Calculated properties

Crystal & Symmetry & Functional & Remark & Energy of formation [eV/atom] \\
\hline
La₃As₂S & P3̄m1 & r2SCAN & - & -2.1 \\
Cs2TeSOF4 & Cm & SevenNet-l3i5+D3(BJ) (machine-learned potential) & - & -2.0 \\
Li₂RbPSe₂S₂ & Fmm2 & BLYP & doubtful: it includes the strain energy of another functional's geometry & -0.9 \\
Mg₂NiZn₃ & R3̄m & PET-OMat-S (machine-learned potential) & - & -0.2 \\
Cs₂KH₆N₃ & Cm & PBEsol & - & -0.4 \\
HfV₃C₄ & Pmm2 & optB86b-vdW & doubtful: it includes the strain energy of another functional's geometry & 0.0 \\
In₅GaAs₂Sb₄ & C2 & r2SCAN+rVV10 & - & -0.2 \\
Mg3SrO4 & Cmmm & optPBE-vdW & - & -2.8 \\